Calculated properties

## C1 Ta1 Ti1 Zn1 (R3m, #160)
r²SCAN results
length of lattice vector a: 3.079 angstrom
c-axis length: 20.47 angstrom
calculated density: 9.079 g/cc
average nearest-neighbor distance ⟨dNN⟩: 2.307 angstrom
shortest interatomic distance: 2.111 angstrom